{"formula": "amorphous-phase GeSe", "case": "reaction Ge-Se + HCl → Ge-Cl + H-Se of one molecule with one Ge-Se bond, lowest value found among bonds of this type", "xc": "rev-vdW-DF2 on r2SCAN+rVV10 geometries", "remark": "barely checked against measurements; a learned potential made the glass; probably about 0.2 eV too low, to judge by coupled cluster on molecules; the molecule may have easier ways to react; the attacked bond doesn't fully break", "E_TS (vs. free gas + empty glass) [eV]": 0.13}
{"formula": "amorphous La2Si2O7", "case": "reaction Si-O + CH3OH → Si-OCH3 + H-O of one molecule with one Si-O bond, at one 1.66 Å bond picked as typical, with the attacked Si bonded to 4 O, and the leaving O to 2 Si at an angle of 118° to the bond", "xc": "PBE0-D3(BJ) on r2SCAN+rVV10 geometries", "remark": "barely checked against measurements; a learned potential made the glass; other bonds change too; probably about 0.2 eV too low, to judge by coupled cluster on molecules; the search is unsure in glasses with a metal", "E_TS (vs. free gas + empty glass) [eV]": 2.46}
{"formula": "B- and P-doped silica glass with B:P:Si = 3:2:14 (simulated as Si28B6P4O75)", "case": "reaction B-O + CH3OH → B-OCH3 + H-O of one molecule with one B-O bond, one typical site, d(B–O) = 1.36 Å, ∠B–O–Si = 124°, attacked B coordination 3 O, leaving O coordination 1 B + 1 Si", "xc": "rev-vdW-DF2 on r2SCAN+rVV10 geometries", "remark": "barely checked against measurements; the glass is a bond-switching model; probably about 0.2 eV too low, to judge by coupled cluster on molecules", "E_TS (vs. free gas + empty glass) [eV]": 1.21, "activation energy relative to the molecule's lowest-energy state next to the bond [eV]": 1.80}
{"formula": "H-free amorphous silicon oxycarbide with 9 at.% C (Si42C10O64 model)", "case": "reaction Si-O + CH3OH → Si-OCH3 + H-O of one molecule with one Si-O bond, for one 1.67 Å Si–O bond chosen for its low-energy transition state, attacked Si coordinated by 4 O, leaving O by 2 Si, Si–O–Si angle 133°", "xc": "r2SCAN+rVV10", "remark": "barely checked against measurements; the glass is a bond-switching model; probably about 0.2 eV too low, to judge by coupled cluster on molecules", "E_TS (vs. free gas + empty glass) [eV]": -0.43}
{"formula": "organosilicate glass (SiCOH) with 25% of the bridging O atoms replaced by CH2 (Si32C16O48H32 supercell)", "case": "reaction Si-O + CH3OH → Si-OCH3 + H-O of one molecule with one Si-O bond, scission of a representative 1.62 Å bond, with 3 O and 1 C around the attacked silicon and 2 Si subtending 133° at the leaving oxygen", "xc": "PBE0-D3(BJ) on r2SCAN+rVV10 geometries", "remark": "barely checked against measurements; the glass is a bond-switching model; probably about 0.2 eV too low, to judge by coupled cluster on molecules; the highest of 2 saddles", "E_TS (vs. free gas + empty glass) [eV]": 1.98, "activation energy relative to the molecule's lowest-energy state next to the bond [eV]": 2.63}
{"formula": "(101)-oriented α-cristobalite SiO2 with 4.9 single surface silanol groups per square nanometer", "case": "etch step (*O)3Si(CH3) + Cl(g) → (*O)3Si(CH2•) + HCl(g) (Cl• taking H), 1.63 nm² surface cell", "xc": "r2SCAN+rVV10", "remark": "this method missed its lab check on barriers; semilocal DFT tends to lower or remove radicals' barriers; without the halogen atom's spin-orbit coupling", "relative TS energy (separated reactants = 0) [eV]": -0.34}
{"formula": "amorphous Y2Si2O7", "case": "reaction Si-O + NH3 → Si-NH2 + H-O of one molecule with one Si-O bond, at one 1.64 Å bond picked as typical, with the attacked Si bonded to 4 O, and the leaving O to 2 Si and 1 Y at angles of 101° and 121° to the bond", "xc": "rev-vdW-DF2 on r2SCAN+rVV10 geometries", "remark": "barely checked against measurements; a learned potential made the glass; other bonds change too; probably about 0.2 eV too low, to judge by coupled cluster on molecules; the search is unsure in glasses with a metal; the highest of 2 saddles; includes a lasting rearrangement of the glass", "E_TS (vs. free gas + empty glass) [eV]": 2.34}
{"formula": "SiOCN glass (H atomic fraction 11%, model stoichiometry Si40O40N18C10H14)", "case": "reaction Si-O + HCl → Si-Cl + H-O of one molecule with one Si-O bond, local environment of one typical 1.66 Å bond: 2 O, 1 N and 1 C around the attacked Si, 2 Si around the departing O, with a 120° bond angle at the latter", "xc": "r2SCAN+rVV10", "remark": "barely checked against measurements; the glass is a bond-switching model; probably about 0.2 eV too low, to judge by coupled cluster on molecules; the highest of 2 saddles", "E_TS (vs. free gas + empty glass) [eV]": 2.06, "activation energy relative to the molecule's lowest-energy state next to the bond [eV]": 2.18}